Calculations on TaNbP4 (space group Cm, no. 8) with DFT-PBEsol (remark: without LO-TO splitting) yield an ω_max(Γ) of 444 1/cm. Calculations on RuNiGe2 (space group P4/mmm) with DFT-PBEsol yield a mean atomic volume of 13 Å³ per atom.